W-site Mo in amorphous W50Si20N30 (avg. over sites) was studied in RPBE on r²SCAN geometries (remark: not checked against measurements; a learned potential made the glass), where its site-substitution energy against elemental bulk Mo and W equals -0.30 eV. Within DFT (r2SCAN), Sn on Ta's site in amorphous TaN (mean over sites) (remark: not checked against measurements; a learned potential made the glass) is found to have a site-substitution energy against elemental bulk Sn and Ta of 3.61 eV. In in place of one Ni atom 2.1 Å below the Al/Ni-terminated NiAl(110) surface was studied in rev-vdW-DF2 (remark: this method missed its lab check on pure metals; metastable, as a structure with a displaced host atom lies over 1 eV lower), where its substitutional formation energy E_f (μ_In from gaseous InH3 minus 3/2 H2, μ_Ni from ferromagnetic solid Ni) equals 0.54 eV and its segregation energy ΔE_seg referenced to a like site 4.2 Å beneath the surface (negative values favour this site) equals -0.61 eV. Within r²SCAN+rVV10 on rescaled rev-vdW-DF2 geometries, O in place of one Ru atom 2.3 Å below the stepped Ru(10-15) surface (O relaxes off the site) (remark: the same calculation in rev-vdW-DF2 missed its lab check on pure metals; metastable, as the impurity lies over 1 eV lower away from the site) is found to have an energy to replace one ruthenium atom with oxygen, using gaseous H2O minus H2 as the source and solid ruthenium as the sink of 3.31 eV and a segregation energy ΔE_seg referenced to a like site 3.9 Å beneath the surface (negative values favour this site) of -0.39 eV.